Calculated properties

Within r2SCAN+rVV10 with HSE06 band edges, the NiS(11-20)/CaCd₂As₂(0001) contact (remark: this method failed a lab check: a barrier's change between two metals on one substrate) is found to have an electron barrier of 0.95 eV and a hole barrier of -0.04 eV.
a film of CaSi on CdTe(110) was studied in r2SCAN meta-GGA, where its interface energy equals -0.87 J/m².
CuMnAs(100) with a VTc(111) overlayer was studied in r2SCAN+rVV10, where its work of separation equals 3.48 J/m², its shortest distance across equals 2.45 Å and its contact potential equals -0.12 eV.
Within r2SCAN+rVV10, GeS(100) with a ZrNi₃(10-10) overlayer is found to have a shortest distance across of 2.27 Å and an interface dipole of -0.26 eV.
Within r2SCAN+rVV10, Zn₂SnO₄(001) [spinel (100)] with a MnGa(001) overlayer is found to have a shortest distance across of 1.93 Å.
La₂Zr₂O₇(110) on top of CaF₂(110) was studied in r2SCAN+rVV10 with HSE06 band edges, where its valence offset (film less substrate) equals 2.39 eV and its conduction offset (film less substrate) equals -1.55 eV.
Within r2SCAN meta-GGA, a film of ReO₃ on GaN(0001) is found to have an interface energy of -0.71 J/m².
Within r2SCAN+rVV10, SiSe₂(110) with an IrO₂(101) overlayer (remark: this method failed a lab check: work of separation) is found to have a work of separation of 0.95 J/m².